DFT results

According to r²SCAN, Rh6PbSbAs3 (P-6m2, hexagonal) has a formation energy per atom of -0.43 eV/atom.

At the r²SCAN level, half-Heusler ThNiSn shows a formation energy per atom of -0.73 eV/atom.

In experiments on CaCrO4 (tetragonal, I41/amd), the formation enthalpy is -1379 kJ/mol. According to r²SCAN, calcium chromate (I4_1/a, tetragonal) has a formation energy per atom of -2.50 eV/atom.

According to r2SCAN+rVV10, thallium antimony sulfide (R3, rhombohedral) has a formation energy per atom of -0.38 eV/atom.

At the r2SCAN+rVV10 level, Tb6MgO6Cl8 (P-4m2, tetragonal) shows a formation energy per atom of -3.33 eV/atom.

At the r2SCAN+rVV10 level, Tl3HgBr4 (P4/mmm, tetragonal) shows a formation energy per atom of -0.76 eV/atom.

According to HSE06+D3, HgHSO4 (P-1, triclinic) has a formation energy per atom of -1.12 eV/atom.

At the r²SCAN level, half-Heusler TiIrSb (F-43m) shows a formation energy per atom of -0.94 eV/atom.

At the PBE level, Mg2Zr3Bi3 (P6_3/mcm, hexagonal) shows a formation energy per atom of -0.12 eV/atom.

According to r²SCAN, NbMoS3 (P21/m) has a formation energy per atom of -1.05 eV/atom.

Experimentally, RbBr3 (Pnma) has a formation enthalpy of -100 kcal/mol, or -1.084 eV/atom (298 K). According to r2SCAN+rVV10, rubidium tribromide (C2/m, monoclinic) has a formation energy per atom of -1.00 eV/atom.

At the r²SCAN level, AgAuAl2Te4 (I-4, tetragonal) shows a formation energy per atom of -0.39 eV/atom.

According to r²SCAN, Sr2(CN2)Cl2 (C2/m) has a formation energy per atom of -1.82 eV/atom.

According to r²SCAN, GeF3 (P2_1/c, monoclinic) has a formation energy per atom of -2.42 eV/atom.

According to rev-vdW-DF2, LaBiSe (P4/nmm, tetragonal) has a formation energy per atom of -1.47 eV/atom.

At the r2SCAN+rVV10 level, Sn2TeCl2 (R-3m) shows a formation energy per atom of -0.76 eV/atom.